Simulation summary

Calculations on a neutral vacant oxygen site in ZnO (space group Pbca) (32-atom cell) with DFT (r2SCAN) yield a theoretical widest band gap in the vicinity of the Fermi level of 2.171 eV and a theoretical E_LUMO − E_HOMO of 2.171 eV. Experiment gives undoped ZnO (phase not stated) a band gap of 3.37 eV (direct, bulk, approximate).

With DFT (LDA), we obtain for ilmenite-type NiTiO3 (remark: not the ground state) a theoretical widest band gap in the vicinity of the Fermi level of 0.608 eV and a theoretical E_LUMO − E_HOMO of 0.608 eV.

With hybrid DFT (HSE06), we obtain for a magnesium atom occupying a bismuth lattice site in Na2YBiTe4 (space group P2/m) (1 in 4) a theoretical widest band gap in the vicinity of the Fermi level of 2.190 eV and a theoretical E_LUMO − E_HOMO of 0.000 eV.

Calculations on Ge substituting for In in Li2InGaS4 (space group I-4) (1 in 4) with hybrid DFT (HSE06) (remark: doubtful: the moment doesn't fit the electron count, so bands are partly filled on this k-mesh) yield a theoretical widest band gap in the vicinity of the Fermi level of 2.127 eV, a theoretical E_LUMO − E_HOMO of 0.000 eV, a total magnetization of the cell of 0.503 Bohr magnetons and a highest spin moment of any atom of 0.097 Bohr magnetons.

With BLYP, we obtain for an arsenic atom occupying a selenium lattice site in Mg2CdZnSe4 (space group I-42m) (1 in 16) (remark: doubtful) a theoretical widest band gap in the vicinity of the Fermi level of 1.469 eV.

With HISS, we obtain for a silver atom occupying a copper lattice site in Mg2CuInS4 (space group I-42m) (1 in 4) a theoretical widest band gap in the vicinity of the Fermi level of 3.002 eV and a theoretical E_LUMO − E_HOMO of 3.002 eV.

With hybrid DFT (HSE06), we obtain for LiAgAl2Se4 (space group I-4) a theoretical widest band gap in the vicinity of the Fermi level of 3.136 eV and a theoretical E_LUMO − E_HOMO of 3.136 eV.

Calculations on a neutral vacant cesium site in Cs2PdH2 (space group Pnnm) (30-atom cell) with BLYP yield a theoretical widest band gap in the vicinity of the Fermi level of 2.235 eV and a theoretical E_LUMO − E_HOMO of 0.000 eV.

With sX-LDA, we obtain for a neutral Si-on-Sn antisite in SnSi3 (space group Pmmn) (32-atom cell) a theoretical widest band gap in the vicinity of the Fermi level of 0.544 eV and a theoretical E_LUMO − E_HOMO of 0.544 eV.

With B3LYP, we obtain for S substituting for O (site 8 of 8) in HfTiSi2O8 (space group Pm) (1 in 32) a theoretical widest band gap in the vicinity of the Fermi level of 3.703 eV and a theoretical E_LUMO − E_HOMO of 3.703 eV.

Calculations on a neutral S vacancy (next to 1 Cd and 3 Zn) in CdZn2S2Te (space group P3m1) (24-atom cell) with hybrid DFT (HSE06) yield a theoretical widest band gap in the vicinity of the Fermi level of 1.679 eV and a theoretical E_LUMO − E_HOMO of 1.679 eV.

Calculations on Zr substituting for Y (site 2 of 2) in Y3Sc2Al2N7 (space group R-3m) (1 in 9) with hybrid DFT (HSE06) yield a theoretical widest band gap in the vicinity of the Fermi level of 0.834 eV and a theoretical E_LUMO − E_HOMO of 0.000 eV.